First-principles data

According to SevenNet-l3i5 (machine-learned potential), MoNa₂O₂Se₂ in C2/c (lattice fixed to that of Na₂MoO₂S₂) (remark: doubtful: it relaxed to a cell whose proportions differ from the given one's by over 8%) has a wavenumber of the lowest-lying optical phonon at the Brillouin zone centre (negative if imaginary) of 27.34 1/cm. According to r²SCAN, AcRbSeTe in R3m has a wavenumber of the lowest-lying optical phonon at the Brillouin zone centre (negative if imaginary) of 60.07 1/cm, an average high-frequency dielectric constant of 4.776, an orientationally averaged refractive index in the long-wavelength limit of 2.185 and an optical anisotropy Δn (ne − no) of -0.254. According to r²SCAN+rVV10, GeSb₂S₄ in R3̄m (-3% biaxial strain parallel to (0001)) has a wavenumber of the lowest-lying optical phonon at the Brillouin zone centre (negative if imaginary) of 42.73 1/cm. At the r²SCAN level, MnMgC₂O₆ in R3̄ (-1% biaxial strain parallel to (101̄0)) shows a wavenumber of the lowest-lying optical phonon at the Brillouin zone centre (negative if imaginary) of 176.9 1/cm.